DFT results

formula; space group; case; functional; remark; result
CsGeBiBr₆; P312; bromine-site selenium, on 1 of 18 sublattice sites; DFT-r2SCAN; -; "net spin moment of the cell 0.999 μB; largest spin moment on one atom 0.250 μB"
HfVSi2O7; C2; neutral He interstitial, 33-atom cell; DFT-PBEsol; -; "net spin moment of the cell 9 μB; largest spin moment on one atom 2.280 μB"
V₂MnBr₆; C2/m; neutral missing bromine atom (next to 3 V), calculated in a cell of 27 atoms; DFT (LDA); "not the ground state; doubtful: the moment doesn't fit the electron count, so bands are partly filled on this k-mesh"; "net spin moment of the cell 33.83 μB; largest spin moment on one atom 4.595 μB"
kagome-staircase nickel orthovanadate; -; vanadium-site zinc, on 1 of 4 sublattice sites; DFT-r2SCAN; -; "net spin moment of the cell 9 μB; largest spin moment on one atom 1.586 μB"
Mg2GeO4; Fddd; neutral Ge vacancy, 28-atom cell; PBEsol+D3(BJ); -; "net spin moment of the cell 4 μB; largest spin moment on one atom 0.750 μB"
Mg₂Ac₄Ni₂O₁₁N; Pm; distant pair; BEEF-vdW; -; "net spin moment of the cell 2 μB; largest spin moment on one atom 0.524 μB"
CuInGeO₄; Cc; germanium-site gallium, on 1 of 4 sublattice sites; DFT-r2SCAN; -; "net spin moment of the cell 1 μB; largest spin moment on one atom 0.308 μB"
NaCl-type sodium hydride; -; neutral missing sodium atom, calculated in a cell of 54 atoms; mBJ; -; "net spin moment of the cell 1 μB; largest spin moment on one atom 0.067 μB"
Bi₂CN₁₇; P1; distant pair; r2SCAN+D3(BJ); -; "net spin moment of the cell 2 μB; largest spin moment on one atom 0.244 μB; interaction energy of the pair (negative for attraction) -0.020 eV"
FeSO4F; C2/c; Ni substituting for Fe, 1 in 4; r2SCAN+rVV10; not the ground state; "net spin moment of the cell 16 μB; largest spin moment on one atom 4.122 μB"
La2SiO5; P21/c; Nb substituting for Si, 1 in 4; DFT-r2SCAN; -; "net spin moment of the cell 1 μB; largest spin moment on one atom 0.317 μB"
HPN2; P212121; neutral N vacancy (2-fold site), 32-atom cell; LAK; -; "net spin moment of the cell 1 μB; largest spin moment on one atom 0.237 μB"
2H-WTe2; P63/mmc; Ge substituting for W, 1 in 8; r2SCAN+rVV10; doubtful; "net spin moment of the cell 0.222 μB; largest spin moment on one atom 0.026 μB"
15R-SiC; R3m; Cd substituting for Si (site 5 of 5), 1 in 35; DFT-r2SCAN; -; "net spin moment of the cell 2 μB; largest spin moment on one atom 0.295 μB"
Na4FeO3; Cc; neutral Fe interstitial, 48-atom cell; DFT-r2SCAN; -; "net spin moment of the cell 26 μB; largest spin moment on one atom 3.464 μB"
cristobalite-type germanium(IV) oxide; P4₁2₁2; germanium-site antimony, on 1 of 8 sublattice sites; PBEsol+D3(BJ); -; "net spin moment of the cell 1 μB; largest spin moment on one atom 0.212 μB"